DFT results

Q: What does DFT-PBEsol give for Sc2Fe7 in C2/m?
A: The mean distance from the Sc site to its 16 nearest neighbours is 2.857 Å.